Calculated properties

La5Ag4 (C2/m), (010) surface, 4.0 Å film by r2SCAN+D3(BJ)+SOC (remark: doubtful: it includes the strain energy of another functional's geometry) => γ_surf 1.02 J/m^2
ZrMoGe (Pnma), (010) surface, 5.3 Å film by DFT (r2SCAN) => γ_surf 2.43 J/m^2
L12 Rh3Nb(111) surface, 8.9 Å slab by HSE12+SOC (remark: doubtful: it includes the strain energy of another functional's geometry) => γ_surf 2.70 J/m^2
SrRh2Zn2 (I4/mmm), (100) surface, 6.4 Å film by hybrid DFT (HSE06) (remark: doubtful: it includes the strain energy of another functional's geometry) => γ_surf 1.17 J/m^2
Tl5LaS4(110) surface (No. 12), 8.1 Å slab by HISS (remark: doubtful: it includes the strain energy of another functional's geometry) => γ_surf 0.36 J/m^2
Cs2FeF6 (P-3m1), (11-20) surface, 9.1 Å film by DFT-PBEsol => γ_surf 0.21 J/m^2
GaIrGe2(110) surface (No. 63), 10.7 Å slab by DFT (r2SCAN) => γ_surf 1.23 J/m^2
CaAlAsO (P63mc), (11-20) surface, 5.8 Å film by DFT (LDA) (remark: doubtful: it includes the strain energy of another functional's geometry) => γ_surf 1.01 J/m^2
Pd4Te(001) surface (No. 114), 14.4 Å slab by DFT-PBEsol => γ_surf 1.26 J/m^2
BiCaO3(010) surface (No. 14), 9.0 Å slab by DFT-PBEsol => γ_surf 0.73 J/m^2
AlBa3N3(11-20) surface (No. 176), 8.0 Å slab by hybrid DFT (HSE06) (remark: doubtful: it includes the strain energy of another functional's geometry) => γ_surf 0.86 J/m^2
WV2(10-10) surface (No. 194), 4.2 Å slab by DFT (LDA) (remark: doubtful: it includes the strain energy of another functional's geometry) => γ_surf 3.45 J/m^2
Zn7Cu2La3(100) surface (No. 12), 4.4 Å slab by DFT (LDA) (remark: doubtful: it includes the strain energy of another functional's geometry) => γ_surf 1.17 J/m^2
NiSrF4(010) surface (No. 36), 21.5 Å slab by r2SCAN+rVV10 (remark: not the ground state; doubtful: it includes the strain energy of another functional's geometry) => γ_surf 0.55 J/m^2
Pt2Fe2V(110) surface (No. 12), 9.5 Å slab by DFT-PBEsol (remark: doubtful) => γ_surf 2.87 J/m^2
HgAg2SiS3Se(010) surface (No. 8), 7.9 Å slab by DFT-PBEsol => γ_surf 0.32 J/m^2
RhRu5(10-10) surface (No. 155), 8.1 Å slab by PET-OMat-S (machine-learned potential) => γ_surf 3.14 J/m^2
CaBa3(110) surface (No. 123), 6.8 Å slab by DFT-PBEsol => γ_surf 0.37 J/m^2
NiCo5Rh(11-20) surface (No. 160), 3.8 Å slab by DFT (r2SCAN) => γ_surf 2.45 J/m^2
CuCsF3(101) surface (No. 127), 10.0 Å slab by CHGNet 0.3.0 (machine-learned potential) => γ_surf 0.21 J/m^2
PbSr4S5(100) surface (No. 139), 4.2 Å slab by r2SCAN+rVV10 => γ_surf 0.79 J/m^2
RhMo2Ti2(110) surface (No. 139), 4.4 Å slab by PET-OMat-S (machine-learned potential) => γ_surf 2.24 J/m^2
CdCu2SiS4(100) surface (No. 121), 13.5 Å slab by DFT (LDA) => γ_surf 1.08 J/m^2
defect wurtzite HC2N3(110) surface, 7.7 Å slab by r2SCAN+D3(BJ)-ATM => γ_surf 0.44 J/m^2